With HSE06, we obtain for a palladium-for-silver substitution (PdAg) in Ag2Ge4La3Rh2 [Immm] (1 out of 6) a substitution energy of -1.46 eV.